First-principles data

Task: estimate the HISS+SOC result for Ta4AlW5 (space group P4/mmm).
Answer: calculated band gap 0.0 eV

Q: What does r²SCAN give for tetragonal LaBi2O4Br (space group P4/mmm, #123) (-1.6% uniaxial strain parallel to [100])?
A: The lattice constant c is 9.435 Å, the density is 7.879 g/cm³, the mean distance to the nearest neighbour is 2.434 Å, the shortest distance from Bi to its first shell of neighbours is 2.237 Å, the longest distance from Bi to its first shell of neighbours is 2.259 Å and the mean transverse strain is 0.529 %.

Task: estimate the rVV10 result for orthorhombic S (space group Cmcm, #63).
Answer: lowest optical phonon at the zone centre (negative if imaginary) 62.68 cm⁻¹

Q: What does rVV10 give for monoclinic ordered BiSeI0.25Cl0.75 (space group Cm, #8)?
A: The bulk modulus is 25 GPa.

Task: estimate the vdW-DF3-opt2 result for rhombohedral SrCaBiSbO6 (space group R3, #146) (remark: doubtful: the cell and its end members may not have kept one structure).
Answer: energy of mixing from Ca2BiSbO6 and Sr2BiSbO6 in the R3 structure 12.60 meV/atom

Q: What does WC give for tetragonal ordered Pt4NiZn0.5Hg0.5 (space group I4/mmm, #139)?
A: The density of states within about 0.4 eV of the Fermi level is 1.004 states/eV per atom, the spin polarisation near the Fermi level is -19.61 % and the largest spin moment on one atom is 0.814 μB.

Task: estimate the SOGGA11 result for orthorhombic ordered Zn0.25Cd0.75Te (space group Amm2, #38).
Answer: mean electronic relative permittivity 6.268 and long-wavelength refractive index (mean over directions) 2.504

Q: What does rMS-RPBEl give for tetragonal WPd2Ag (space group P4/mmm, #123) (ε_biax = +1.5% in the (001) plane, all other strains zero)?
A: The density of states within about 0.2 eV of the Fermi level is 0.443 states/eV per atom, the mean Fermi velocity is 5.746 10⁵ m/s, the energy relative to the unstrained cell is 9.360 meV/atom and the mean in-plane stress, positive in tension is 6.136 GPa.